DFT results

Cu3In3Ga2P2S6 [I-42m], light: 638, lifetime: 1, gap: HSE06, bands: semilocal | a photovoltaic cell's simulation (drift-diffusion, with HSE06's gap and AMSET on r2SCAN's bands) | monochromatic cell efficiency η at 638 nm 48.0 % | Voc under 638 nm laser irradiation 1.18 V | short-circuit current per unit incident power under 638 nm laser illumination 485 mA/W | FF under 638 nm laser irradiation 84 %
CuInSiSe₄ [I-4, No. 82], light: 638, lifetime: 1, gap: HSE06, bands: semilocal, shift: -0.3 | a photovoltaic cell's simulation (drift-diffusion from r2SCAN and HSE06, with an input set by hand) (remark: with an input set by hand) | monochromatic cell efficiency η at 638 nm 51.2 % | Voc under 638 nm laser irradiation 1.33 V | short-circuit current per unit incident power under 638 nm laser illumination 495 mA/W | FF under 638 nm laser irradiation 77 %
ordered Cd₀.₂₅Zn₀.₇₅SiAs₂ [P-4, No. 81], light: 638, lifetime: 1, gap: HSE06, bands: semilocal, shift: 0.16 | a photovoltaic cell's simulation (drift-diffusion from r2SCAN and HSE06, with an input set by hand) (remark: with an input set by hand) | monochromatic cell efficiency η at 638 nm 45.6 % | Voc under 638 nm laser irradiation 1.38 V | short-circuit current per unit incident power under 638 nm laser illumination 447 mA/W | FF under 638 nm laser irradiation 74 %
LiHg₂InS₄ [I-4, No. 82], light: 638, lifetime: 1, gap: HSE06, bands: semilocal | a photovoltaic cell's simulation (drift-diffusion, with HSE06's gap and AMSET on r2SCAN's bands) | monochromatic cell efficiency η at 638 nm 49.7 % | Voc under 638 nm laser irradiation 1.40 V | short-circuit current per unit incident power under 638 nm laser illumination 489 mA/W | FF under 638 nm laser irradiation 73 %
Cu2GaAl3P2Se4 [C2], light: 638, lifetime: 1, gap: HSE06, bands: semilocal | a photovoltaic cell's simulation (drift-diffusion, with HSE06's gap and AMSET on r2SCAN's bands) | monochromatic cell efficiency η at 638 nm 44.9 % | Voc under 638 nm laser irradiation 1.34 V | short-circuit current per unit incident power under 638 nm laser illumination 455 mA/W | FF under 638 nm laser irradiation 74 %
ZnGaAlAs₂S [Pmn2₁, No. 31], light: 638, lifetime: 1, gap: HSE06, bands: semilocal | a photovoltaic cell's simulation (drift-diffusion, with HSE06's gap and AMSET on r2SCAN's bands) | monochromatic cell efficiency η at 638 nm 41.7 % | Voc under 638 nm laser irradiation 1.37 V | short-circuit current per unit incident power under 638 nm laser illumination 433 mA/W | FF under 638 nm laser irradiation 70 %
ordered CuIn₀.₄Ga₀.₅Al₀.₁S₂ [I-4, No. 82], light: 638, lifetime: 1, gap: HSE06, bands: semilocal | a photovoltaic cell's simulation (drift-diffusion, with HSE06's gap and AMSET on r2SCAN's bands) | monochromatic cell efficiency η at 638 nm 54.9 % | Voc under 638 nm laser irradiation 1.35 V | short-circuit current per unit incident power under 638 nm laser illumination 500 mA/W | FF under 638 nm laser irradiation 81 %
BiCuP₂Se₆ [R-3, No. 148] | a photovoltaic cell's simulation (drift-diffusion, with HSE06's gap and AMSET on r2SCAN's bands) | monochromatic cell efficiency η at 638 nm 12.2 % | FF under 638 nm laser irradiation 62 % | short-circuit current per unit incident power under 638 nm laser illumination 212 mA/W | Voc under 638 nm laser irradiation 0.92 V